Calculated properties

Task: estimate the DFT-PBEsol result for strontium on the indium site (Sr_In) in rhombohedral ZnInGaO₄ (indium gallium zinc oxide) (R3m) (ordered model, charge -1) (remark: its small supercell probably lowers the symmetry).
Answer: interatomic separation r(Sr-O) for the 6 O atoms closest to Sr 2.41 Å and force constant k of the Sr–O stretch (6 nearest O atoms) 3.5 eV/Å²